| Formula | Space group | Functional | Remark | Formation energy [eV/atom] |
|---|---|---|---|---|
| InGeI3 | Cmcm, #63 | DFT-PBEsol | - | -0.5 |
| Y2Mg6Ca | P6/mmm, #191 | r2SCAN+rVV10 | doubtful: it includes the strain energy of another functional's geometry | -0.1 |
| In6TeS2Se3 | Cm, #8 | rVV10 | - | -0.5 |
| NiCo2Fe4Mn3 | Pmmm, #47 | PET-OMat-S (machine-learned potential) | - | 0.0 |
| Cd3ZnCsPAs2 | Fmmm, #69 | DFT-r2SCAN | - | -0.3 |
| Sc2C3N6 | R32 | DFT-HSE06 | - | -0.8 |
| Cr6W7 | R-3m, #166 | DFT-HSE06 | doubtful: it includes the strain energy of another functional's geometry | 0.7 |
| Al8Cu2Ag3Ni | Pm, #6 | DFT-PBEsol | - | -0.1 |